DFT results

Sb2OS2 in Cmc21, (100) surface, 5.8 Å film by HSE06 hybrid DFT (remark: doubtful: the cells may differ in a second way, such as a distortion that only some of them made, so their differences needn't come from the stated change) → conduction band minimum below the vacuum level 4.11 eV
(11-20)-oriented ordered In0.5Al0.5P0.5Sb0.5 surface in P3m1, no. 156, 4.2 Å thick film by r2SCAN meta-GGA → conduction band minimum below the vacuum level 3.67 eV